{"formula": "Sr3Al4", "sg": "Immm", "xc": "r2SCAN", "mean net atomic charge of Sr from Bader analysis [e]": 1.32, "mean net atomic charge of Al from Bader analysis [e]": -0.99}